formula, system, functional, remark, ΔH(298 K) relative to separated reactants [kJ/mol]
product complex for the gas-phase ligand-exchange reaction Al(C2H5)3 + AlH3 → AlH(C2H5)2 + AlH2(C2H5), singlet state, PBE0-D3(BJ)//ωB97X-D3(BJ), not checked against measurements, -153.1
the product complex of the gas-phase reaction Mo(N(CH3)2)4 + HOSiH2OSiH2OH → Mo(OSiH2OSiH2OH)(N(CH3)2)3 + HN(CH3)2, singlet; second reactant: a molecular model of a pair of neighbouring silanols; surface modeled: silica, r²SCAN-D4//ωB97X-D3(BJ), not checked against measurements, -92.1
pre-reactive complex for the protonolysis reaction RhCl3 + HCOOH → Rh(HCOO)Cl2 + HCl in the gas phase, singlet state, PW6B95-D3(BJ)//ωB97X-D3(BJ), not checked against measurements; a ground state's spin is unsure, -104.2
an intermediate of the gas-phase ligand exchange Ni(CH2CHCH2)Cp + Al(CH3)3 → Ni(CH3)Cp + Al(CH2CHCH2)(CH3)2, "singlet, with both the old and the new bonds", PW6B95-D3(BJ)//ωB97X-D3(BJ), not checked against measurements, -5.5
reactant-complex minimum on the gas-phase potential energy surface for the protolysis IrF6 + (CH3)3CNH2 → Ir((CH3)3CNH)F5 + HF, S = 3/2, r²SCAN-D4//ωB97X-D3(BJ), not checked against measurements; strong spin-orbit coupling is left out, -74.7
reactant complex for gas-phase abstraction from WOCl4 by CH3 to give WOCl3 and CH3Cl, multiplicity: doublet, r²SCAN-D4//ωB97X-D3(BJ), not checked against measurements; strong spin-orbit coupling is left out, -19.3
reactant adduct in the vapor-phase ligand-exchange step Rh(CH2CHCH2)3 + AlI3 → Rh(CH2CHCH2)2I + Al(CH2CHCH2)I2, singlet state, PW6B95-D3(BJ)//ωB97X-D3(BJ), not checked against measurements, -72.8
product complex of the gas-phase reaction Mo(N(CH3)2)4 + SiH3OH → Mo(N(CH3)2)3(OSiH3) + HN(CH3)2, "singlet; second reactant: a molecular model of a lone silanol, in its smallest model; surface modeled: silica", PW6B95-D3(BJ)//ωB97X-D3(BJ), not checked against measurements, -67.3